Calculated properties

Measurements on unstrained FeGe (B20, P213) find a saturation moment per atom of 0.5 μB (bulk, field-saturated helimagnet). At the hybrid DFT (HSE06) level, B35 iron monogermanide (-3.6% strain along [1-100], no Poisson relaxation) shows a magnetic moment of 1.3 μB per atom.
At the DFT (r2SCAN) level, TaIrAu [Imm2] shows a lowest optical phonon at the zone centre (negative if imaginary) of 93.67 cm⁻¹.
According to DFT (r2SCAN), Sr2ZnO2Br2 [C2/m] (remark: without LO-TO splitting) has a highest zone-center phonon of 696 cm⁻¹.
At the PET-OMAD-S (machine-learned potential) level, the Ta-Al compound Ta8Al [I4/mmm] (biaxially strained by -1% in the (001) plane) (remark: without LO-TO splitting) shows a highest zone-center phonon of 318 cm⁻¹.